Computed values

According to GGA-PBE, argutite (GeO₂) has a minimum optical phonon frequency ω_min at the Γ point (imaginary modes negative) of 183.2 1/cm.